crystal	symmetry	case	functional	remark	result
amorphous HfO₂ with 6.7 OH/nm²	-	reaction O-H* + MoCl5 → O-MoCl4* + HCl at a full inhibitor layer of ethanol (bound by EtOH + OH* → C2H5O* + H2O; 5.9 per nm²), 1.19 nm² cell	rev-vdW-DF2//r²SCAN+rVV10	not checked against measurements; from a constrained structure, not a true saddle; one patch of a glass that a learned potential made	transition-state energy (relative to the separated reactants) 0.55 eV; activation barrier (from the adsorbed state) 1.17 eV; shift of the transition-state energy by the inhibitor (inhibited less uninhibited surface, each at its best site) 2.18 eV
silicon	-	Ag_Si, charge 0, spin 1/2, about Cs symmetry, nucleus: Si with 4 Si at 2.34 to 2.36 Å, 6.73 Å from the atom with the most spin, mean of 3 alike	PBEsol on HSE06 geometries	not the lowest state that a search found; not HSE06's ground state; may be spin-contaminated; sensitive to the k-mesh	net spin on the atom (in its Voronoi cell) -0.021 electrons
dissociation of adsorbed CCCCC into adsorbed CCC and adsorbed C2 on the Ru/Si-terminated (110) surface of CsCl-type RuSi	-	-	harmonic transition-state theory on r²SCAN+rVV10//rev-vdW-DF2	the same calculation in rev-vdW-DF2 missed its lab check on barriers; the surface itself rearranges	log10 of the forward rate constant in s⁻¹ (200 °C) -4.3; log10 of the forward rate constant in s⁻¹ (300 °C) -1.4; log10 of the forward rate constant in s⁻¹ (400 °C) 0.6; log10 of the backward rate constant in s⁻¹ (300 °C, per site at unit coverages) 1.5
β-Ga2O3	C2/m	As on Ga's site, charge +2, on the Ga site with 4 O at 1.84 to 1.87 Å, atom: Ga with 4 O at 1.82 to 1.93 Å, 3.1 Å from the defect	HSE06 ΔSCF on r²SCAN geometries	such values missed their lab check, which had only other elements	core-level Ga 2p binding-energy shift (relative to the same site in the perfect crystal) 1.03 eV; core-level Ga 2p binding-energy shift (relative to the mean over Ga's sites in the perfect crystal) 1.08 eV
cobalt disilicide	Fm3̄m	freestanding 1.13-nm-thick (110)-oriented thin film, 6 atomic layers, with 5 F atoms/nm² adsorbed in an ordered layer on the top face	r2SCAN	not checked against measurements	adsorption energy per F atom (against ½ F2, negative if bound, without zero-point energy) -3.87 eV
bare W(110)	-	reaction [C2H5S]* + HfCp(NMe2)3 → NMe2* + [C2H5S]Hf(C5H5)(NMe2)2 (HfCp(NMe2)3 = (cyclopentadienyl)tris(dimethylamido)hafnium) at a full inhibitor layer of ethanethiol (bound by EtSH → C2H5S* + ½ H2; 6.1 per nm²), less one molecule per cell,, 1.48 nm² cell	optB88-vdW//r²SCAN+rVV10	not checked against measurements; from a constrained structure, not a true saddle	transition-state energy (relative to the separated reactants) 1.54 eV; activation barrier (from the adsorbed state) 2.12 eV
BH₂OC(CH₃)(CHC(CH₃)(O))* → BH₂* + acac* on Ru(101̄5)	-	acac: acetylacetonate	rev-vdW-DF2	not checked against measurements	reaction energy (each species adsorbed separately) -0.22 eV
InGaZnO₄ with an amorphous structure	-	O atom (bonded to 2 In, 1 Ga and 1 Zn; 3.47 Å from the defect) at interstitial H (charge +1; as a hydroxyl; nearest metals Ga at 2.4 Å, Ga at 2.7 Å, Zn at 2.7 Å, Ga at 2.8 Å and Ga at 3.2 Å)	LAK on r²SCAN geometries	such values missed their lab check; a learned potential made the glass; includes a lasting rearrangement of the glass; the sign means little, as η is near 1	quadrupole coupling C_Q of ¹⁷O 3.95 MHz
gaseous IrF2Cl2	-	name: dichlorodifluoroiridium	ωB97M-V//ωB97X-D3(BJ)	spin-contaminated	Cl 3p share of the orbital emptied by vertical ionization 76 %; Ir 5d share of the orbital emptied by vertical ionization 24 %; root-mean-square radius of the orbital emptied by vertical ionization 1.7 Å
surface reaction C₂H₅(ads) → C₂H₄(ads) + H(ads) on Al/Ni-terminated NiAl(110) initially covered with CN at 4.3 per nm²	-	0.94 nm² cell	rev-vdW-DF2	the search may have missed a lower arrangement of the layer	C-H distance in the transition state (breaking bond) 1.52 Å; magnitude of the transition state's imaginary frequency (rigid slab) 878 cm-1; net Bader charge on the adsorbate in the transition state -0.30 e; zero-point correction to the forward barrier -0.13 eV
gas-phase ion-pair formation e⁻ + ZnMe2(NCMe) → ZnMe(NCMe)⁺ + CH3⁻ + e⁻	-	NCMe: acetonitrile	PBE0-D3(BJ)//ωB97X-D3(BJ)	not checked against measurements	thermochemical threshold energy at 0 K 7.89 eV
gas-phase reaction W(CO)5(CNMe) → W(CO)4(CNMe) + CO	-	CNMe: methyl isocyanide	a collision-limit estimate on r²SCAN-D4//PBE0-D3(BJ)	not checked against measurements	log10 of an upper bound on the high-pressure rate constant in s⁻¹ (200 °C) -2.5; log10 of an upper bound on the high-pressure rate constant in s⁻¹ (300 °C) 1.4; log10 of an upper bound on the high-pressure rate constant in s⁻¹ (400 °C) 4.0
bilayer of GaSe-type In2SSe (Se-In-In-S from the bottom) on InSe with its upper layer shifted 1/6 of the cell's long diagonal from AbbA AccA stacking	-	sites lettered from the bottom, anions in capitals, strained to a common lattice, AbbA BaaB is at 1/3	r²SCAN+rVV10	not checked against measurements	energy relative to AbbA BaaB stacking 51.15 meV per unit cell; interlayer spacing between the facing atomic planes 3.557 Å; electrostatic potential step (vacuum above minus below) -175.1 mV
gaseous InHI	-	name: hydridoiodoindium	B2GP-PLYP-D3(BJ)//ωB97X-D3(BJ)	not checked against measurements; probably a little low, as the bonds to iodine come out too short	vertical electron affinity 1.70 eV; anion vertical detachment energy 2.54 eV
Cl(ads) on Ti₅Si₃(0001), Si/Ti-terminated	-	-	RPBE//rev-vdW-DF2	the same calculation in rev-vdW-DF2 missed its lab check; its magnetic state may differ from rev-vdW-DF2's; the program warned about an electronic state	adsorption energy (negative if bound) -4.45 eV; formation energy (against HCl(g) and H2(g)) -2.25 eV
Hf₀.₅Zr₀.₅O₂ doped with 12.5% V (cation-site basis) in the polar orthorhombic Pca2_1 phase, with 3.12% cation vacancies (cation-site basis) as charge compensation	-	stress-free, one quasi-random Zr14Hf13V4O64 cell	LDA	not checked against measurements	lattice constant a 5.221 Å; lattice constant b 4.941 Å; lattice constant c 5.005 Å
C	Fd-3m	Te on C's site, charge -1, 1 unpaired electron, Te relaxed off the site, no free-carrier scattering, 1e20 defects/cm³	r²SCAN + T-matrix and Boltzmann transport	this method missed its lab check on dopants that give free carriers; leaves out scattering by the defect's spin or reorientation	mean phonon-defect scattering rate from the mass change alone (4 THz) 7.7 ns⁻¹; mean phonon-defect scattering rate from the mass change alone (6 THz) 170 ns⁻¹; mean phonon-defect scattering rate from the mass change alone (8 THz) 810 ns⁻¹; mean phonon-defect scattering rate from the mass change alone (12 THz) 98 ns⁻¹; mean phonon-defect scattering rate from the mass change alone (16 THz) 59 ns⁻¹; mean phonon-defect scattering rate from the mass change alone (24 THz) 76 ns⁻¹
Cl loss from adsorbed MoO₂(NH₃)Cl to give MoO₂(NH₃)* and Cl* on β-Mo₂N(001) with Mo/N termination	-	-	RPBE//rev-vdW-DF2	this method puts whole depositions too far uphill	reaction energy (each species adsorbed separately) -0.27 eV
β-Si₃N₄(0001) with 6.0 OH/nm² and 6.0 NH/nm²	-	reaction O-H* + HfCl4 → O-HfCl3* + HCl, 1.50 nm² cell, gas at 10 Pa	transition-state theory on r²SCAN+rVV10	not checked against measurements; the slab has a lower form	Arrhenius activation energy of desorption of the gaseous product (250 °C) 0.33 eV; log10 of the prefactor of desorption of the gaseous product in s⁻¹ (250 °C) 14.7; log10 of the rate constant of desorption of the gaseous product in s⁻¹ (250 °C) 11.5
monoclinic (P21/c) HfO2 with Gd on 12.5% of the cation sites and Ta on 12.5% of the cation sites	-	stress-free, one quasi-random Hf24Gd4Ta4O64 cell	HSE06	-	mean static permittivity (at fixed strain) 18.5; lowest principal static permittivity (at fixed strain) 15.2; middle principal static permittivity (at fixed strain) 19.0; highest principal static permittivity (at fixed strain) 21.2
[Ti(C₂H₃O₂)(OH)₃(H₂O)] in aqueous solution	-	distorted octahedral, singlet, ligand bound by 2 carboxyl O; ligand, in any protonation state: acetate	ωB97M-V/SMD//B3LYP-D4 with no outer waters	-	intrinsic atomic orbital charge on Ti 1.49 e; intrinsic atomic orbital charge on the acetate ligand -0.54 e; mean intrinsic atomic orbital charge per hydroxide ligand -0.37 e; intrinsic atomic orbital charge on the water ligand 0.14 e; intrinsic atomic orbital charge on the most positive H 0.434 e
polar orthorhombic (Pca21) ZrO2 with Al on 6.25% of the cation sites, Ge on 3.12% of the cation sites and compensating vacancies on 1.56% of the O sites	-	stress-free, one quasi-random Zr29Al2GeO63 cell, uniform polarization reversal with oxygen crossing the cation planes, through Pbcm	HSE06 on r²SCAN+rVV10 geometries	not checked against measurements; the polar phase is strongly distorted	switching barrier 183.1 meV per formula unit
the reaction BN(CH3)2* → N(CH3)2* + B* on Mo(110)	-	-	RPBE//rev-vdW-DF2	-	activation barrier from the adsorbed reactant 1.38 eV
gas-phase dissociative electron attachment e⁻ + SbH2Ph → SbH2 + Ph⁻	-	-	CCSD(T)//ωB97X-D3(BJ)	not checked against measurements	thermochemical threshold energy at 0 K 1.70 eV
amorphous Al2SiO5	-	reaction Si-O + HF → Si-F + H-O of one molecule with one Si-O bond, at one 1.64 Å bond picked as typical, with the attacked Si bonded to 4 O, and the leaving O to 1 Si and 1 Al at an angle of 129° to the bond	PBE0-D3(BJ) on r²SCAN+rVV10 geometries	the same calculation in r2SCAN+rVV10 missed its lab check on reaction energies; a learned potential made the glass; the search is unsure in glasses with a metal; the molecule splits at another bond first	reaction energy (from the free gas and the empty glass, negative if favourable) 0.23 eV
isolated neutral Be–Ca atom pair	-	lowest electronic state found, head-on collision, by centre-of-mass energy	scalar-relativistic MP2	not checked against measurements; less sure, as one determinant describes the pair poorly	distance of closest approach (at 1 eV) 2.433 Å; distance of closest approach (at 3 eV) 1.941 Å; distance of closest approach (at 10 eV) 1.332 Å
4H-silicon carbide	P6₃mc	Mg_Si, 4H polytype, charge 0, spin 1, on the quasi-cubic site of Si, about Cs symmetry, nucleus: Si with 4 C at 1.85 to 1.90 Å, 3.76 Å from the atom with the most spin, mean of 2 alike	DD-PBE0 on HSE06 geometries	-	net spin on the atom (in its Voronoi cell) 0.006 electrons
Bi in fcc Cu at the Σ = 11 symmetric tilt boundary, GB plane (113), rotation axis [11̄0]	-	one solute atom per 0.85 nm²	r2SCAN	not checked against measurements	free-surface segregation energy from a substitutional site in bulk Cu (negative if bound) (solute at its most stable site on either fracture surface) -3.11 eV
bare TiN(100) versus amorphous SiO2 with 4.1 OH per nm²	-	initial uptake of (2,4-dimethylpentadienyl)(ethylcyclopentadienyl)ruthenium after the inhibitor trimethoxy(propyl)silane (100 Pa; a full layer wherever it stays), precursor at 10 Pa	transition-state theory on optB88-vdW//r²SCAN+rVV10 (no better than guessing on published processes)	r2SCAN+rVV10 missed its lab check on sticking probabilities; first steps on ideal surfaces, not a film's selectivity; one patch of a glass that a learned potential made; the limits are for a further step that takes 1 s or no time; the slab has a lower form; this approach missed its lab check on selectivity; uptake on SiO2 is rough; uptake on TiN(100) may be too high	lower limit of log10 of the uptake rate on TiN(100) over that on SiO2 (150 °C) -34.4; lower limit of log10 of the uptake rate on TiN(100) over that on SiO2 (250 °C) 28.9; lower limit of log10 of the uptake rate on TiN(100) over that on SiO2 (350 °C) 22.4; upper limit of log10 of the uptake rate on TiN(100) over that on SiO2 (150 °C) -30.1; upper limit of log10 of the uptake rate on TiN(100) over that on SiO2 (250 °C) 30.7; upper limit of log10 of the uptake rate on TiN(100) over that on SiO2 (350 °C) 25.8
unsupported 6-cation-layer (001) slab cleaved from ferroelectric o-HfO₂ (Pca21)	-	polar axis c, 1×2 cell, with 2 × (OH⁻ added on the positive face and H⁺ added on the negative face), doped with 1 Ce for Hf per 52 Å² cell, dopants in the outermost cation layer at the polarization's positive face	PBEsol on r²SCAN+rVV10 geometries	the same calculation in r2SCAN+rVV10 missed its lab check; includes a lasting rearrangement of the host with the dopants in the middle	segregation energy from the film's middle (negative if favorable) -0.751 eV per Ce
the reaction CHNH2* → CNH2* + H* on Hf/N-terminated HfN(100)	-	-	rev-vdW-DF2	the program warned about an electronic state	C-H distance in the transition state (breaking bond) 1.75 Å; magnitude of the transition state's imaginary frequency (rigid slab) 814 cm-1; net Bader charge on the adsorbate in the transition state -0.63 e; zero-point correction to the forward barrier -0.14 eV
decomposition of surface-bound Zn(C₂H₅)Cl to surface-bound Zn(C₂H₅) and chlorine adatom on Ir(111)	-	-	harmonic transition-state theory on optB88-vdW//rev-vdW-DF2	the same calculation in rev-vdW-DF2 missed its lab check on barriers; a bond is so stretched that an adsorbate may be little more than its pieces	log10 of the forward rate constant in s⁻¹ (200 °C) 11.8; log10 of the forward rate constant in s⁻¹ (300 °C) 11.9; log10 of the forward rate constant in s⁻¹ (400 °C) 12.0